First-principles data

amorphous multicomponent oxide with In, Ga and Zn cations in a mole ratio of 3:1:1, H atom (neighbours In at 1.83 Å (which has 4 O), In at 2.09 Å (4 O); nearest O at 2.42 and 2.53 Å) at an O vacancy holding one H (charge +1; as H on metal; the missing O was bonded to 3 In and 1 Zn; nearest metals In at 2.1 Å, In at 2.2 Å, Zn at 2.2 Å, In at 2.4 Å and Ga at 2.9 Å) by HSE06 on r2SCAN geometries (remark: such values missed their lab check, which had only other elements; a learned potential made the glass) -> ²H quadrupole coupling constant C_Q 0.041 MHz, asymmetry parameter η of the electric field gradient tensor 0.42
OH-terminated α-cristobalite SiO2(101) with 4.9 single Si-OH groups per nm², band of the antisymmetric Mo-Cl stretch of Cl bonded to Mo (one mode per cell) at the reacting site before the step O-MoCl4* + BEt3 → O-MoEtCl3* + BEt2Cl (earlier: MoCl5 binds at O-H and loses Cl as HCl), 1.6 nm² per periodic cell by r2SCAN+rVV10 -> average bond length for the stretching mode 2.246 Å, k_∥ (Cartesian, interatomic, along the bond) 14.7 eV/Å²
NiCl2* dissociation to NiCl* and Cl* on the Ni/Si-terminated NiSi(111) surface at a preadsorbed I coverage of 5.2 nm⁻², slab cell with a surface area of 1.16 nm² by RPBE//rev-vdW-DF2 (remark: this method puts whole depositions too far uphill; the layer rearranges into a higher form than its reference, and a lower one may exist; it may split as it lands) -> reaction energy for separately adsorbed reactants and products -0.61 eV
free-standing TiO2 in the rutile structure (P42/mnm, (110) slab, thickness = 6 cation layers), 2×1, no adsorbates, 1 Mg_Ti + 1 V_O / 38 Å², dopants mid-film by one-shot HSE06 on r2SCAN+rVV10 orbitals and geometries (remark: not checked against measurements; one-shot gaps come out too wide in this compound; the k-mesh can miss a band edge) -> higher-vacuum-level-side electron affinity 4.73 eV, E_EA on the low-vacuum-level side of the slab 4.39 eV, computed VBM–CBM gap (counting any surface states) 3.71 eV